First-principles data

rock-salt LiF(100)/trigonal Ho2O2Se(0001) junction; r2SCAN+rVV10 with HSE06 band edges (remark: 4f levels left out); valence offset (film less substrate): -5.46 eV; conduction offset (film less substrate): 3.42 eV